First-principles data

Crystal	Symmetry	Case	Functional	RPBE E_ads(H2S, molecular) [eV]
(211)-oriented TmNiB4 surface	Pbam, #55	-	RPBE	-0.43
(001)-oriented Pt7InSi2 surface	I4/mmm, #139	-	RPBE	-0.46
Tb5Pd2Sb	I4/mcm	(001) surface	RPBE	-0.41
(110)-oriented CaNiGe2 surface	Cmcm, #63	-	RPBE	-0.36